Hf3V4O16 (space group P-1)
functional: r2SCAN+U
E_f: -2.89 eV per atom

Er2Mo2O7 (space group P21)
functional: r2SCAN+U, Reuss's bound at 300 K
r2SCAN+U Reuss bulk modulus B_R at 300 K: 149.4 GPa

NaHoF4 (space group I4_1/a)
functional: r2SCAN0
clamped-ion dielectric permittivity ε(∞): 2.07
wavenumber of the lowest optical phonon at the Γ point: 14 1/cm
highest optical phonon frequency for q → 0 including the nonanalytic term: 491 1/cm

SrSm2Se4 (space group I-42d)
functional: HSEsol
E_f: -2.22 eV per atom

C15 Laves phase TaV2
functional: r²SCAN
theoretical E_gap: 0.00 eV
experiment: band gap 0 eV (C-15, a metal, no gap)

Hg3W8Se16 (space group P-3m1)
functional: r2SCAN+rVV10
theoretical minimum direct band gap: 1.50 eV

Na2PtAl3O6 (space group R-3m)
functional: r²SCAN
K_0: 172 GPa

orthorhombic WO2, temperature: 300
functional: HSE06
κ_ph at 300 K along the most thermally conductive direction, from the BTE at the HSE06 level: 33.18 W/(m·K)
orientation-averaged phonon thermal conductivity at 300 K excluding phonon-isotope scattering (BTE with the HSE06 hybrid functional): 29.96 W/(m·K)
relative contribution of four-phonon processes to the scattering of heat-carrying modes at 300 K, from the Boltzmann transport equation with HSE06: 1.4 %
thermal-conductivity-weighted median phonon mean free path at 300 K from HSE06 BTE calculations: 161.4 nm
300 K lattice thermal conductivity (LTC) along a from the Peierls–Boltzmann equation using HSE06: 33.18 W/(m·K)
b-axis lattice thermal conductivity at 300 K (HSE06, phonon BTE): 32.01 W/(m·K)

Sr6HoSc(BO3)6 (space group R-3)
functional: r²SCAN
ρ_calc: 4.52 g/cm3
signed distance to the hull of all other phases (positive above): -8 meV/atom

MgNi3O7(-111) surface (space group P-1), no spin
functional: r²SCAN
remark: may be polar
surface energy per unit area: 1.08 J m-2

Ba3Pt3Al2 (space group P-62m)
functional: r²SCAN
Al EFG V_zz: 3.88 10²¹ V/m²
η_Q(Al): 0.00
²⁷Al quadrupolar coupling constant: 13.74 MHz

Tl6Ge2O7 (space group P-3)
functional: r²SCAN
ρ_calc: 7.04 g/cm3
signed distance to the hull of all other phases (positive above): -27 meV/atom
E_coh per atom: 3.90 eV per atom

ZB InP
functional: r2SCANh
E_f: -0.41 eV per atom
experiment: formation enthalpy -88.7 kJ/mol (298 K)

Zn3Ru8Te19 (space group Cmc21)
functional: r2SCAN+rVV10
E_f: -0.38 eV per atom

HgBeTe2 (space group I-42d), carriers: holes
functional: a thermal average over PBEsol's bands (fitted to HSE06's, with spin-orbit coupling)
hole conductivity effective mass (HSE06 bands): 0.460 m_0

ZrTa3S8 (space group Pmma)
functional: r²SCAN
energy width ΔE of the transparent range above the lowest plasmon resonance: 0.00 eV
bandwidth of hyperbolic dispersion: 0.00 eV
chroma: 6
CIELAB L*: 55
a* (+ red, − green): 1
color coordinate b*: -6

BeAs2 (space group C2/c)
functional: r²SCAN
total magnetic moment per atom: 0.00 Bohr magnetons per atom

Ge3W2O12(01-12) surface (space group R-3c)
functional: r²SCAN
surface energy per unit area: 0.91 J m-2

WTc3 (space group P63/mmc), (0001) surface
functional: r²SCAN
workfunction: 4.70 eV

HfVTe (space group P4/nmm)
functional: r²SCAN
ρ_calc: 8.63 g/cm3
signed distance to the hull of all other phases (positive above): 94 meV/atom
E_coh per atom: 4.88 eV per atom
D(E_F): 0.32 per eV per atom

TiO2 (space group C2/m)
functional: HSE06
theoretical E_gap: 4.22 eV
experiment: TiO2 (phase not stated): band gap 3.0 eV (bulk)

Li2Ti3Pd2AuIn3(01-11) surface (space group P3m1)
functional: r²SCAN
surface energy per unit area: 1.45 J m-2

CuAl2Si2As5 (space group C2)
functional: r²SCAN
K_0: 80 GPa

LiSc2O3 (space group Immm)
functional: r²SCAN
atomic volume: 10.3 A^3/atom